First-principles data

amorphous InGaZnO4 (cooled at 3 K/ps), O atom (bonded to 1 In, 1 Ga and 1 Zn; 2.93 Å from the defect) at interstitial H (charge +1; as a hydroxyl; nearest metals Ga at 2.5 Å, Ga at 2.5 Å, In at 2.7 Å, In at 2.7 Å and In at 3.0 Å)
functional: HSE06 on r2SCAN geometries
remark: such values missed their lab check; a learned potential made the glass
quadrupole coupling C_Q of ¹⁷O: 5.41 MHz

hydrogenated silicon-rich silicon nitride (SRN, a-SiN:H, H atomic fraction 13%) represented by Si52N56H16, reaction Si-N + H2 → Si-H + H-N of one molecule with one Si-N bond, at one 1.79 Å bond picked for a low product, with the attacked Si bonded to 3 N and 1 Si, and the leaving N to 3 Si at angles of 111° and 128° to the bond
functional: PBE0-D3(BJ) on r2SCAN+rVV10 geometries
remark: the same calculation in r2SCAN+rVV10 missed its lab check on reaction energies; the glass is a bond-switching model
reaction energy (from the free gas and the empty glass, negative if favourable): -0.95 eV

gaseous Mo(EtCp)H2, name: (ethylcyclopentadienyl)dihydridomolybdenum
functional: ωB97M-V//ωB97X-D3(BJ)
Mo 4d share of the orbital emptied by vertical ionization: 78 %
H 1s share of the orbital emptied by vertical ionization: 10 %
C 2p share of the orbital emptied by vertical ionization: 7 %
root-mean-square radius of the orbital emptied by vertical ionization: 1.4 Å

the gas-phase ion-pair formation e⁻ + thiophene → C4H3S⁺ (SMILES [c]1ccsc1) + H⁻ + e⁻
functional: CCSD(T)//ωB97X-D3(BJ)
remark: not checked against measurements; a ground state's spin is unsure
thermochemical threshold energy at 0 K: 12.92 eV

a single Cu adatom on diamond(111), with one H on each top C atom
functional: r2SCAN+rVV10
remark: a lower site between the capping atoms may have been missed
distance to the nearest H atom (at the easiest hop's saddle): 2.05 Å
height above the clean surface's outermost atom (at the easiest hop's saddle): 1.56 Å
Bader charge (at the easiest hop's saddle): -0.01 e
magnitude of its Hirshfeld spin moment (at the easiest hop's saddle): 0.75 μB

cobalt monosilicide (CoSi) [P2_13], interstitial sulfur atom (S_{i})
functional: RPBE + defect scattering theory
remark: not checked against measurements; only the initial slope, as a whole at.% may add far less; may not be converged with the cell's size; a host atom left its site as it relaxed
residual resistivity in the dilute limit: 1710 μΩ cm per at.%

gas-phase dissociative ionization e⁻ + TiCpMe3 → TiMe3 + Cp⁺ + 2 e⁻
functional: ωB97M-V//ωB97X-D3(BJ)
remark: not checked against measurements
thermochemical threshold energy at 0 K: 11.97 eV

NO-covered Ru/Si-terminated RuSi(110) in the CsCl structure, periodic surface cell of 0.97 square nanometres
functional: r2SCAN+rVV10//rev-vdW-DF2
remark: not checked against measurements
mean adsorption energy per adsorbate (negative if bound) (12.3 per nm²): -1.27 eV

an isolated pair of neutral Pb and Bi atoms, lowest electronic state found, relative to the separate atoms
functional: scalar-relativistic PBE0
remark: not checked against measurements; lacks spin-orbit coupling, which matters here
interaction energy (1.2 Å apart): 187.3 eV
interaction energy (1.3 Å apart): 121.7 eV
interaction energy (1.4 Å apart): 79.57 eV
interaction energy (1.5 Å apart): 52.13 eV
interaction energy (1.6 Å apart): 34.04 eV
interaction energy (1.8 Å apart): 13.84 eV

a-HfO2 (F coverage: 6.7 nm⁻²), reaction BuSH → SBu* + H* (by S-H scission; BuSH = butanethiol), surface cell area 1.19 nm², p = 10 Pa
functional: transition-state theory on ωB97M-V//r2SCAN+rVV10
remark: r2SCAN+rVV10 missed its lab check on sticking probabilities; includes a rearrangement of the surface; one patch of a glass that a learned potential made; the product can fall back, so it assumes a further step that takes 1 s; the slab has a lower form; with estimated vibrations
log10 of the net rate per site in s⁻¹, ignoring competing reactions (150 °C): -11.0
log10 of the net rate per site in s⁻¹, ignoring competing reactions (250 °C): -10.5
log10 of the net rate per site in s⁻¹, ignoring competing reactions (350 °C): -11.1
log10 of the net rate per site in s⁻¹, ignoring competing reactions (450 °C): -11.5

beta-silicon nitride [P6_3/m], vacancy on the nitrogen sublattice complexed with a silicon antisite on the nitrogen site (V_{N}–Si_{N}), at N sites with 3 Si neighbors (average 1.74 Å) and 3 Si neighbors (average 1.74 Å), spin moment 0 μB in the -2 charge state and 1 μB in the -3 charge state
functional: DD-r2SCAN
remark: such values missed their lab check
relaxation energy (charge -2, from the geometry of charge -3): 0.83 eV
Huang Rhys factor (charge -2, from the geometry of charge -3): 15
effective phonon energy (charge -2, along the -2/-3 configuration coordinate): 46 meV
relaxation energy (charge -3, from the geometry of charge -2): 0.78 eV
Huang Rhys factor (charge -3, from the geometry of charge -2): 14
effective phonon energy (charge -3, along the -2/-3 configuration coordinate): 45 meV

ZrGa [I4_1/amd], crystal structure from r2SCAN
functional: HSE06 + Boltzmann transport with a constant mean free path
remark: the same calculation in r2SCAN missed its lab check; the mean Hall coefficient's sign depends on the scattering that is assumed; so anisotropic that a polycrystal's value can lie far from the mean
apparent carrier density from the size of the mean Hall coefficient at 295 K: 58.1 ×10²² cm⁻³
Hall mobility at 295 K per nm of mean free path: 0.0538 cm²/(V s)

molybdenum (Mo) [Im-3m], (901)-oriented surface, vicinal to (100), no surface reconstruction
functional: RPBE on rescaled PBEsol geometries
remark: not checked against measurements
work function: 3.67 eV
expt.: Mo (Im-3m): work function = 4.29 eV (polycrystal, from I- surface ionization slope, high temperature, negative surface ionization)

GaAs [F-43m], cleavage through a sheet of interstitial H in the (110) plane, 8.8 H per nm² or 2 per primitive cell of the plane, neutral cell, cut between atomic planes 2.00 Å apart, with Ga and As outermost on both sides
functional: r2SCAN+rVV10 on r2SCAN geometries
remark: not checked against measurements; the guests' form in the crystal is probably only metastable
change in the rigid work of separation per H atom (from the pure crystal's): -0.14 eV
peak traction (in rigid separation, estimated at r2SCAN's peak opening): 16.2 GPa
relative change in the peak traction (from the pure crystal's, estimated at r2SCAN's peak opening): -6.2 %

interstitial O in amorphous In-Zn oxide (In:Zn = 1:3), at a site where it rests at charge 0 as a peroxide ion, with O bonded to Zn at 2.00 Å, Zn at 2.08 Å, Zn at 2.22 Å, and O bonded to Zn at 2.04 Å, In at 2.13 Å, Zn at 2.13 Å
functional: DD-PBE0
remark: a learned potential made the glass; not checked against measurements, and a related check on crystals missed; a single hole may be bound too weakly; one site in one model; a lower form of another sort isn't counted
transition level below conduction band (0/-1): 0.64 eV
transition level below conduction band (-1/-2): 1.12 eV
transition level above valence band (0/-1): 2.00 eV
transition level above valence band (-1/-2): 1.52 eV

cluster of 3 Mn atoms on Cu(111), lowest-energy isomer identified, without surface reaction
functional: DFT-PBEsol
remark: the same calculation in r2SCAN+rVV10 missed its lab check
binding energy per atom against isolated adatoms (positive if bound): 0.25 eV
energy to detach one atom as an isolated adatom: 0.64 eV
binding energy per atom against free atoms (positive if bound): 3.10 eV